Calculations on the recoil ejection of AlF from the surface of reconstructed OH-terminated amorphous Al2O3 surface after OH-to-F exchange at 5.4 nm⁻² (kick along the outward normal to the group AlF as a whole with ligands that it shared with its neighbours, which has 3 Al-O and 1 F-Al bonds to the surface and whose Al lies 2.24 Å below the highest atom, 1.11 nm² cell at 0 K) with DFT (r2SCAN) (remark: a learned potential made the glass) yield a mean length of its Al-O bonds to the surface (before the kick) of 1.78 Å, a length of its F-Al bond to the surface (before the kick) of 1.99 Å, a Al-F bond length within the group (before the kick) of 1.75 Å, a total Bader charge of the group (before the kick) of 1.59 e, a Bader charge of the kicked Al (before the kick) of 2.48 e and a mean Bader charge of the Al bonded to it (before the kick) of 2.49 e.